Compound	Space group	Case	Method	Remark	Result	experimental value
BiAl(BO3)2	C2	-	r²SCAN	-	position of the hole polaron level relative to the valence band edge 2.43 eV; hole self-trapping energy 0.842 eV	-
Al4SiC4	P63mc	-	r²SCAN+rVV10	-	calculated density 3.05 g cm⁻³; signed distance to the hull of all other phases (positive above) 51 meV atom⁻¹; E_coh per atom 5.83 eV atom⁻¹	density = 3.03 g/cm³ (hexagonal)
calcium manganese vanadium oxide Ca7MnV8O16	C2	(13-1) face	r²SCAN	may be polar	surface energy σ 1.23 J/m²	-
Sc2GeTe4	C2/m	-	HSE06	-	calculated band-gap energy 1.46 eV	-
Ti-V compound Ti5V	Amm2	-	r²SCAN	-	bulk modulus 107 GPa	-
NiTeO3	Pnma	-	HSE06, on the structure from r²SCAN+U, of the electrons alone, at long wavelengths	-	n_max − n_min 0.156; refractive index 2.244	-
Cu6TaNbTe8	P-4m2	-	r²SCAN	-	formation energy per atom -0.34 eV atom⁻¹	-
Cu8Mg4Ge4Te15Cl(20-1) surface	Cm	-	PBEsol	-	surface energy σ 0.33 J/m²	-
La2Te	R-3m	(10-14) surface, slab: large	the study of adsorption in BEEF-vdW (on RPBE's structures)	-	σ_BEEF-vdW(ΔE_ads(H)) 0.22 eV; σ_BEEF-vdW(ΔE_ads(S)) 0.35 eV; BEEF-vdW ensemble standard deviation of E_ads(H) − E_ads(S) 0.21 eV	-
γ-TiCu(001) surface	-	-	r²SCAN	on (001), O next to Cu, H to Cu and Ti	kinetic barrier to dissociation of surface-bound H2O with the r2SCAN meta-GGA 0.70 eV; Ea(H2O(g) dissociative adsorption, r2SCAN) 0.26 eV; DFT-r2SCAN transition-state energy for bond cleavage in H2O 0.264 eV	-
Cu3PS4	Pmn21	-	HSE06	-	calculated smallest direct band-gap energy Eg,dir 2.52 eV; calculated density 4.13 g cm⁻³; signed distance to the hull of all other phases (positive above) -92 meV atom⁻¹	-
indium gallium nitride InGaN2	Pmc21	He interstitial defect	r²SCAN	-	interstitial helium binding energy -1.36 eV; ΔV on adding one He atom 3.1 Å³; difference in total cell magnetic moment (with minus without one interstitial He atom) 0.00 μB	-
tungsten molybdenum oxide WMoO6	Amm2	-	QSGW with the vertex	-	fundamental gap from vertex-corrected quasiparticle self-consistent GW 3.61 eV; lowest direct QP bandgap (QSGW incl. vertex correction) 3.64 eV	-
yttrium aluminum oxide Y3AlO6	Cmc21	-	r²SCAN+rVV10	-	calculated density 5.00 g cm⁻³; signed distance to the hull of all other phases (positive above) 22 meV atom⁻¹; E_coh per atom 7.17 eV atom⁻¹	-
K2Si4O9	P-1	-	HSE06	-	calculated smallest direct band-gap energy Eg,dir 6.26 eV; calculated density 2.26 g cm⁻³; signed distance to the hull of all other phases (positive above) -11 meV atom⁻¹	K2Si4O9 (phase not stated): density = 2.335 g/cm³
Ac4GeTe3	Cmmm	-	r²SCAN+rVV10	-	cell volume per atom 36.9 Å³/atom	-
AlB2-type HfB2(0001) surface	-	slab: large	r²SCAN	-	ΔE_Cl* (r2SCAN) -3.02 eV	-
Td-TaIrTe4(001) surface	-	-	r²SCAN+rVV10	-	surface energy σ 0.19 J/m²	-
calcium indium arsenide Ca3In2As4	Pnnm	-	r²SCAN+rVV10	-	G-modulus 33 GPa; elastic modulus 83 GPa	-
NiSi64	R-3m	interstitial O	r²SCAN	-	ΔV on adding one O atom 10.6 Å³; difference in total cell magnetic moment (with minus without one interstitial O atom) 0.00 μB	-
barium magnesium niobium oxide Ba3MgNb2O9	P63/mmc	-	r²SCAN	-	calculated density 5.95 g cm⁻³; signed distance to the hull of all other phases (positive above) 24 meV atom⁻¹; E_coh per atom 6.26 eV atom⁻¹	Ba3MgNb2O9 (1:2 ordered hexagonal perovskite, P-3m1): density = 6.236 g/cm³ (theoretical density from lattice parameters)
YIrCu	Imma	(011) surface	r²SCAN+rVV10	-	surface energy σ 2.05 J/m²	-
strontium copper silver phosphide Sr17Cu18AgP18	C2	(111) face	r²SCAN	-	surface energy σ 0.93 J/m²	-
calcium gadolinium nickel oxide CaGd7Ni8O16	P-1	-	HSE06	-	calculated band-gap energy 0.00 eV	-